[DFT (PBEsol)] LaPt5Sb (P-1), neutral missing La atom (20-fold site), 42-atom cell: density of states within about 0.4 eV of the Fermi level = 0.624 states/eV per atom
[rev-vdW-DF2] α-Ti (P63/mmc), Ga substituting for Ti, 1 in 36: density of states within about 0.4 eV of the Fermi level = 1.299 states/eV per atom
[DFT (r2SCAN)] Y2CoZn (Fm-3m), (110) surface, 4.8 Å film: surface energy = 1.03 J/m2
[mBEEF] La4NP2Bi (Cmcm): density of states within about 0.4 eV of the Fermi level = 0.164 states/eV per atom
[DFT (PBEsol)] CoAgCu3 (I4mm), substitutional Cd impurity at the Cu site (next to 4 Ag, 4 Co and 4 Cu), 1 in 15: lattice constant a = 2.625 Å, lattice constant c = 18.27 Å, mean distance from the doped site to its 12 nearest neighbours = 2.706 Å, change in volume per atom = 2.534 %
[r²SCAN+rVV10] 2H-tungsten telluride (P63/mmc), substitutional Ru impurity at the W site, 25% Ru (remark: doubtful: the moment doesn't fit the electron count, so bands are partly filled on this k-mesh): net spin moment of the cell = 1 μB, largest spin moment on one atom = 0.745 μB
[r²SCAN+SOC] Hf2S3 (R-3), neutral H interstitial, 30-atom cell, S-rich (remark: doubtful: it includes the strain energy of another functional's geometry): formation energy = 0.51 eV
[hybrid DFT (HSE06)] Ag2HgGeSSe3 (Cm), substitutional Ga impurity at the Ge site, 1 in 4: calculated widest gap near the Fermi level = 0.728 eV, calculated gap between filled and empty levels = 0.000 eV
[PET-MAD-S 1.6+D3(BJ) (machine-learned potential)] HgZn4Te5 (I-4m2): bulk modulus = 48 GPa
[hybrid DFT (HSE06)] K2LiAlP2 (Ibam), substitutional Cd impurity at the Li site, 1 in 4: calculated widest gap near the Fermi level = 1.941 eV, calculated gap between filled and empty levels = 0.000 eV
[DFT (r2SCAN)] Pd5Zn4Al (P4/mmm): volume = 14.0 Å³/atom
[r²SCAN-L] SrAg5Se4 (Immm): density of states within about 0.2 eV of the Fermi level = 0.490 states/eV per atom
[PET-OMat-S (machine-learned potential)] In5Al2N2P5 (Imm2), neutral missing P atom (site 5 of 5), 28-atom cell, from the pure elements: formation energy = 1.60 eV
[hybrid DFT (HSE06)] ZrTi2In5(100) slab (I4/mmm), 6.4 Å film: work function = 4.18 eV
[hybrid DFT (HSE06)] L12 PdCu3(311) slab (Pm-3m), 4.4 Å film (remark: doubtful): work function = 4.58 eV
[DFT (r2SCAN)] WMo2AlN4 (P3m1), neutral missing Mo atom (site 1 of 2), 32-atom cell: mean outward shift of the defect site's first shell of neighbours = 0.068 Å, largest shift of a host atom = 0.437 Å
[DFT (r2SCAN)] Ag2HgSiSe4(100) slab (I-42m), 14.6 Å film: ionization energy = 6.01 eV
[hybrid DFT (HSE06)] La2InGa (Fm-3m): calculated band gap = 0.00 eV
[DFT (LDA)] H3SBr (R3m), neutral S vacancy, 35-atom cell, from the pure elements (remark: doubtful: it includes the strain energy of another functional's geometry): formation energy = 1.56 eV
[r²SCAN+SOC] NbV5W4(110) slab (P4/mmm), 8.6 Å film: work function = 4.79 eV
[DFT (PBEsol)] NbSn2S6, neutral missing Nb atom in a sheet, 36-atom cell: density of states within about 0.4 eV of the Fermi level = 0.460 states/eV per atom
[hybrid DFT (HSE06)] ScNiC2(100) slab (P4/nmm), 10.0 Å film: calculated band gap = 0.00 eV
[hybrid DFT (HSE06)] Sc2RuCo(110) slab (Fm-3m), 4.4 Å film: density of states within about 0.2 eV of the Fermi level = 0.556 states/eV per atom, spin polarisation near the Fermi level = -33.88 %, largest spin moment on one atom = 1.832 μB
[hybrid DFT (HSE06)] Ta3Cu2 (I4/mmm), substitutional W impurity at the Ta site (14-fold site), 16.7% W: density of states within about 0.4 eV of the Fermi level = 0.396 states/eV per atom
[HSEsol] V4In2CN (P-3m1), substitutional O impurity at the C site, 1 in 4: density of states within about 0.4 eV of the Fermi level = 0.527 states/eV per atom
[hybrid DFT (HSE06)] Hf2FeIr2CoGa2 (P-4m2) (remark: doubtful: it includes the strain energy of another functional's geometry): formation energy = -0.69 eV/atom
[PBEsol+DMFT] MnAu2Zn, slab cut parallel to the (110) plane, about 9 Å thick, with Ag for the outermost Au: largest lasting moment of a d shell in the paramagnet = 3.816 μB, largest instantaneous moment of a d shell = 3.881 μB
[DFT (r2SCAN)] fcc aluminum(001) slab, 10.0 Å film: mean distance to the nearest neighbour = 2.820 Å, distance between the film's outermost nuclei = 8.082 Å, shortest distance between two atoms = 2.820 Å
[DFT (r2SCAN)] Mg3WN3 (Cmcm), (001) surface, 8.9 Å film: surface energy = 1.10 J/m2
[hybrid DFT (HSE06)] Rh6NiAl5 (Cmmm): density of states within about 0.4 eV of the Fermi level = 0.136 states/eV per atom, spin polarisation near the Fermi level = -10.32 %, largest spin moment on one atom = 1.413 μB
[DFT (r2SCAN)] TaPt(110) slab (P4/mmm), 13.8 Å film: work function = 4.51 eV
[DFT (r2SCAN)] Zr4CuAs(101) slab (P4/mcc), 8.3 Å film: density of states within about 0.2 eV of the Fermi level = 0.977 states/eV per atom